DFT results

With r2SCAN, we obtain for tin triphosphide [No. 166] a highest mode slope of -0.2 cm-1/GPa, a highest mode Gruneisen parameter of -0.02, a least Gruneisen parameter of modes from 50 cm-1 of -0.4 and a bulk modulus of 45 GPa.

Calculations on hole carriers in Na₃AgO₂ [No. 72] with HSE06 + spin-orbit coupling yield a Seebeck coefficient at 600 K (doping 1e+18 per cm³) of 616 μV/K, a Seebeck coefficient at 600 K (doping 1e+19 per cm³) of 418 μV/K, a Seebeck coefficient at 600 K (doping 1e+20 per cm³) of 232 μV/K and a Seebeck coefficient at 600 K (doping 1e+21 per cm³) of 95 μV/K.